Simulation summary

r²SCAN+rVV10 gives the reaction Y* + 3 F* + 3 CH4(g) → Y(CH3)3(g) + 3 HF(g) at the added Y atom (originally bonded to 6 F) on YF3(010) with one added YF3 unit (1.66 nm² cell) (remark: this method missed its lab check on which materials etch) an overall reaction energy per atom removed of 11.79 eV.
HSE06 predicts that Ga on Si's site near the interface of SiO2 on the polar faces of Al0.25Ga0.75N (2.3 Å into the amorphous SiO2 from interface 1, the metal face, (0001), of Al0.25Ga0.75N against SiO2, at a site bonded to 4 O) (remark: one site in one model; a metastable level; includes a wider rearrangement of the stack; this method missed its lab check) has an Et − Ev (0/-1), Al0.25Ga0.75N of 0.25 eV, an Ec − E(0/-1), Al0.25Ga0.75N of 3.47 eV, an Et − Ev (0/-1), a-SiO2 of 1.25 eV and a (0/-1) charge transition level below the CBM of amorphous SiO2 of 6.22 eV.
PBE0-D3(BJ)//ωB97X-D3(BJ) predicts that the reactant complex of the gas-phase ligand exchange Ru(acac)2(CO)2 + AlCl3 → Ru(acac)Cl(CO)2 + Al(acac)Cl2 (singlet; acac: acetylacetonate) (remark: not checked against measurements) has a H − H(separated reactants) at 298 K of -136.6 kJ mol⁻¹.
r2SCAN gives a Ga atom (bonded to 4 O; 3.82 Å from the defect) at interstitial H (charge -1; as a hydroxyl; nearest metals In at 2.7 Å, In at 2.9 Å, Ga at 3.1 Å, Ga at 3.2 Å and In at 3.2 Å) in a-InGaZnO (In:Ga:Zn = 1:2:1) (remark: not checked against measurements; a learned potential made the glass; metals trap two of the electrons, and in HSE06 such forms are almost never as stable as charge +1; includes a lasting rearrangement of the glass; without the cell's charged background, about 0.2 eV higher per unit of positive charge; with the core hole its sign may differ) an initial-state Ga 1s core-level binding energy shift relative to the Ga average in the defect-free film of -0.13 eV and a ΔEB(Ga 1s, initial state) with respect to the same site in the defect-free cell of 0.00 eV.
HSE06 predicts that lithium substituting for aluminum complexed with yttrium substituting for aluminum in w-AlN (charge -1, spin 1/2, about Cs symmetry, nucleus: N with 2 Al at 1.84 Å, 1 Y at 2.16 Å and 1 Li at 2.18 Å, with the most spin) has a ¹⁴N isotropic hyperfine coupling constant of 25.9 MHz, a ¹⁴N anisotropic hyperfine constant b (A∥ = a + 2b) of 33.0 MHz, a ¹⁴N nuclear quadrupole coupling constant of 5.84 MHz, an electric field gradient asymmetry parameter of 0.29, a spin-up minus spin-down electron count in the atom's Voronoi cell of 0.720 electrons and an atomic s spin population ρs (PAW sphere) of 0.018 electrons.
r²SCAN+rVV10//rev-vdW-DF2 gives the reaction SiH3CH3* → SiH2CH3* + H* on Ni/Si-terminated NiSi(111) precovered with 0.6 iPr-dad per nm² (1.54 nm² cell, iPr-dad: 1,4-diisopropyl-1,4-diazabutadiene) (remark: the same calculation in rev-vdW-DF2 missed its lab check on clean surfaces' barriers; the saddle is mainly another motion than the bond's breaking; the clean surface's cell may differ in width; it binds differently on the clean surface) a ΔEa,app (covered − clean), with gas-phase reference states of 0.07 eV.
r²SCAN+rVV10 + harmonic transition-state theory on rescaled rev-vdW-DF2 geometries and vibrations predicts that O ingress at the Si-terminated (011) face of PtSi (cell axes with b < a < c, 1.3 O/nm², from the most stable site within the top 2.37 Å to the most stable site 2.37–4.73 Å below the surface) (remark: not checked against measurements; metastable, as a structure with a displaced host atom lies lower) has a lg(k/s⁻¹) at 200 °C of -2.0, a lg(k/s⁻¹) at 300 °C of 0.6 and a lg(k/s⁻¹) at 400 °C of 2.5.
r²SCAN on r²SCAN+rVV10 geometries gives an N atom (in C4H12HfN2; bonded to 2 C and Hf) of the adsorbed product of the step O-H* + O-Hf(NMe2)3* → (O)2Hf(NMe2)2* + HNMe2 (earlier: Hf(NMe2)4 binds at O-H and loses NMe2 as HNMe2) on amorphous InGaZnO4 with 6.9 OH per nm² (coverage 0.86 per nm²) (remark: one small patch, and a learned potential made the glass; the surface is metastable, as it has a lower form; the product may have lower forms) a net Bader charge of the nitrogen atom in the ground state of -1.31 e, a final-state Bader charge of N, including the core-hole charge of -1.20 e and an extra electrons in the adsorbate's Bader volumes with the core hole relative to the ground state (overestimate of charge transfer) of 0.24.
rev-vdW-DF2 gives an adlayer of Cp on Al/Cu-terminated θ-CuAl2(101) (1.88 nm² cell) a Φ at 2.1 adsorbates per nm² of 4.15 eV, a mean Bader partial charge summed over each adsorbate, at 2.1 adsorbates per square nanometer of -0.64 e, a Φ at 3.2 adsorbates per nm² of 4.26 eV, a mean Bader partial charge summed over each adsorbate, at 3.2 adsorbates per square nanometer of -0.67 e, a Φ at 4.3 adsorbates per nm² of 4.24 eV and a mean Bader partial charge summed over each adsorbate, at 4.3 adsorbates per square nanometer of -0.67 e.
r2SCAN gives magnesium substituting for silicon complexed with phosphorus substituting for carbon in 4H-SiC (on the quasi-cubic site of C and the quasi-cubic site of Si, net spin 3 μB at charge +2 and 2 μB at charge +1) (remark: the spin is unsure; one charge would lose its carrier to a band; such values missed their lab check) a luminescence band width at 0 K for capture of an electron by the defect with charge +2 of 0.30 eV.
r²SCAN+rVV10 gives the clean (10-10) surface of GaN following HBr adsorption to a coverage of 1.0 molecules/nm² (lateral cell area of 0.99 nm²) (remark: from a provisional projection) a bond-averaged H-N ICOHP for added H atoms with N coordination number 1 of -8.62 eV and a ⟨ICOBI⟩(H–N), added H, CN_N = 1 of 0.86.
PBEsol on r²SCAN geometries gives silver substituting for aluminum in Al2Au [Fm-3m] (chemical potentials bounded by the elemental phases or spontaneous vacancy formation, competing compounds not considered) (remark: not checked against measurements) a heat of solution of bulk silver at the Au-rich limit of 0.29 eV and a heat of solution of bulk silver at the Al-rich limit of 0.97 eV.
r2SCAN gives Cu_Si substitutional defect at the coincidence-site interface of B20-type CoSi(001) and Ti-terminated TiN(111) (solute on an Si site 1.6 Å from the interface, one per 1.15 nm², 6:15 cell match, 0° rotation, TiN strain 1.5% and -2.4%) (remark: not checked against measurements; an idealized interface, with no sites tried inside the TiN; r2SCAN probably overstates its magnetism; the host has moments that may be an artifact; the interface was relaxed in a higher electronic state) an E_seg relative to a substitutional site in bulk CoSi (negative if bound) of -0.56 eV.
TASK predicts that In on Al's site near the interface of Al2O3 on As-terminated In0.5Ga0.5As(001) (in amorphous Al2O3, 5.1 Å from interface 1, where the upper (001) face of In0.5Ga0.5As, terminated by As, meets Al2O3, with 5 bonds to O) (remark: one site in one model; includes a wider rearrangement of the stack; not converged with the cell's size; the same calculation in HSE06 missed its lab check) has an Et − Ev (0/-2), In0.5Ga0.5As of 0.79 eV.
r²SCAN-D4/SMD//B3LYP-D4 predicts that oxidation of the GeH3-H Ge-H bond by H2O2 in F⁻-containing aqueous solution (3 additional explicit water molecules, 1 M preassociated etchant, single-step oxidation) (remark: this method missed its lab check; the change with temperature is unreliable; another saddle is lower in this method; ωB97M-V's barriers for Ge and SiGe are far above those from measured etch rates) has a log10 of the Eyring rate constant per bond (s⁻¹) at 80 °C and 1 M preassociated etchant of -7.3.
r²SCAN + T-matrix and Boltzmann transport predicts that the carbon interstitial in wurtzite ZnO (charge state +1, 1 unpaired electron, free-carrier scattering neglected, defect concentration 1×10²⁰ cm⁻³, directionally averaged) (remark: this method missed its lab check on dopants that give free carriers; the defect's scattering is probably a little low; leaves out scattering by the defect's spin or reorientation; rough, as an atom is too loosely held to be harmonic) has a relative decrease in lattice thermal conductivity κL at room temperature of 36 % and an added lattice thermal resistivity Δ(1/κL) at room temperature of 12 m K/kW.